DFT results

When GaIrCa2O6 (space group C2/m) (+0.75% isotropic strain within the (010) plane) is calculated with MACE-MPA-0 (machine-learned potential), the cell volume per atom is 11.8 Å^3/atom.